According to optB86b-vdW, Cu₂MoBr₆ (No. 148) (-1.2% biaxial strain in the (0001) plane) has a near-Fermi-level density of states (DOS, window half-width ≈ 0.2 eV) of 0.487 states/eV per atom, a spin polarization near E_F of 99.26 % and a highest spin moment of any atom of 1.791 μ_B.
At the PBEsol level, HfAuLi₂ (No. 216) (on the lattice of HfAuZn2) shows a near-Fermi-level density of states (DOS, window half-width ≈ 0.2 eV) of 1.233 states/eV per atom and a Fermi velocity averaged over the Fermi surface of 1.431 10⁵ m/s.
At the r2SCAN level, Hf₄RhAg (No. 123) shows a near-Fermi-level density of states (DOS, window half-width ≈ 0.2 eV) of 0.516 states/eV per atom, an intraband plasma frequency ω_p (isotropic average) of 3.762 eV, a bare in-plane plasma frequency ω_p,ab of 4.284 eV, an ω_p ∥ c of 2.396 eV, an orientation-averaged ρλ product of 16.69 10⁻¹⁶ Ω m² and a ρλ perpendicular to the c-axis of 12.73 10⁻¹⁶ Ω m².
According to HISS, CaAgCuSi₂ (No. 119) (at 3 GPa) has a near-Fermi-level density of states (DOS, window half-width ≈ 0.2 eV) of 0.234 states/eV per atom.
According to HSE06, HfSe (No. 194) has a near-Fermi-level density of states (DOS, window half-width ≈ 0.2 eV) of 0.258 states/eV per atom and a Fermi velocity averaged over the Fermi surface of 4.969 10⁵ m/s.
At the SCAN+rVV10 level, La2RuCu3 (R-3m) shows a near-Fermi-level density of states (DOS, window half-width ≈ 0.2 eV) of 0.575 states/eV per atom.
At the HSE06 level, Ir₈PdPt (No. 83) shows a near-Fermi-level density of states (DOS, window half-width ≈ 0.2 eV) of 0.824 states/eV per atom.
At the LDA level, V (vanadium metal) (No. 225) shows a near-Fermi-level density of states (DOS, window half-width ≈ 0.2 eV) of 1.673 states/eV per atom, a Fermi velocity averaged over the Fermi surface of 3.658 10⁵ m/s and a ΔE vs. BCC of 285.2 meV per atom.
At the r2SCAN+rVV10 level, ZnGeAs2 (R3m) shows a near-Fermi-level density of states (DOS, window half-width ≈ 0.2 eV) of 0.131 states/eV per atom.
At the r2SCAN+SOC level, YPt₂Sn (No. 225) shows a near-Fermi-level density of states (DOS, window half-width ≈ 0.2 eV) of 0.479 states/eV per atom and a Fermi velocity averaged over the Fermi surface of 7.087 10⁵ m/s.
According to HSE06, VIr (No. 51) has a near-Fermi-level density of states (DOS, window half-width ≈ 0.2 eV) of 0.717 states/eV per atom and a Fermi velocity averaged over the Fermi surface of 4.358 10⁵ m/s.
At the LDA (VWN) level, Gd2BiO2 (I4/mmm) (+2% biaxial strain in the (001) plane) shows a near-Fermi-level density of states (DOS, window half-width ≈ 0.2 eV) of 0.152 states/eV per atom, a spin polarization near E_F of -11.97 % and a highest spin moment of any atom of 6.865 μ_B.
According to vdW-DF3-opt2, LaIr2Ga2 (I4/mmm) has a near-Fermi-level density of states (DOS, window half-width ≈ 0.2 eV) of 0.462 states/eV per atom.
According to LDA, LaNi4Ge (Cmmm) has a near-Fermi-level density of states (DOS, window half-width ≈ 0.2 eV) of 0.631 states/eV per atom.
According to rev-vdW-DF2, HfGaS (No. 129) has a near-Fermi-level density of states (DOS, window half-width ≈ 0.2 eV) of 0.379 states/eV per atom.
At the LAK level, Pt₂Pd₃ (No. 139) (+0.5% biaxial strain in the (110) plane) shows a near-Fermi-level density of states (DOS, window half-width ≈ 0.2 eV) of 1.805 states/eV per atom.
At the HSE06 level, YScGa (No. 129) shows a near-Fermi-level density of states (DOS, window half-width ≈ 0.2 eV) of 0.732 states/eV per atom, an arithmetic mean of the Voigt and Reuss shear moduli of 41.02 GPa, a VRH Young's modulus of 101.9 GPa, an elastic stiffness constant C11 of 93.70 GPa, an elastic stiffness constant C12 of 61.51 GPa and an elastic stiffness constant C13 of 35.04 GPa.
According to r2SCAN, CsCl-type CoSi (Pm-3m) (+1% uniaxial strain along [001], other dimensions held) has a near-Fermi-level density of states (DOS, window half-width ≈ 0.2 eV) of 0.437 states/eV per atom, a Fermi velocity averaged over the Fermi surface of 2.905 10⁵ m/s, a spin polarization near E_F of -60.05 %, a highest spin moment of any atom of 0.979 μ_B, an elastic strain energy of 1.016 meV per atom and a uniaxial stress σ (positive in tension) of 3.321 GPa.
At the OFR2 level, W2SiGe (Cmmm) shows a near-Fermi-level density of states (DOS, window half-width ≈ 0.2 eV) of 0.662 states/eV per atom and a Fermi velocity averaged over the Fermi surface of 6.574 10⁵ m/s.
According to AM05, Sc₂Te (No. 129) has a near-Fermi-level density of states (DOS, window half-width ≈ 0.2 eV) of 0.999 states/eV per atom, an arithmetic mean of the Voigt and Reuss shear moduli of 34.96 GPa, a VRH Young's modulus of 87.70 GPa, an elastic stiffness constant C11 of 101.7 GPa, an elastic stiffness constant C12 of 56.17 GPa and an elastic stiffness constant C13 of 46.84 GPa.
According to r2SCAN+D3(BJ), NbWS₄ (No. 38) has a near-Fermi-level density of states (DOS, window half-width ≈ 0.2 eV) of 0.434 states/eV per atom.
At the r2SCAN level, TaRhRu₂ (No. 119) (on the lattice of TaRhCu2) shows a near-Fermi-level density of states (DOS, window half-width ≈ 0.2 eV) of 0.784 states/eV per atom, a Fermi velocity averaged over the Fermi surface of 4.787 10⁵ m/s, an intraband plasma frequency ω_p (isotropic average) of 6.391 eV, a bare in-plane plasma frequency ω_p,ab of 6.426 eV, an ω_p ∥ c of 6.320 eV and an orientation-averaged ρλ product of 6.571 10⁻¹⁶ Ω m².
According to WC, YZnGa₅ (No. 123) has a near-Fermi-level density of states (DOS, window half-width ≈ 0.2 eV) of 0.307 states/eV per atom.
According to rSCAN, HfVB₂ (No. 38) has a near-Fermi-level density of states (DOS, window half-width ≈ 0.2 eV) of 0.408 states/eV per atom and a Fermi velocity averaged over the Fermi surface of 4.130 10⁵ m/s.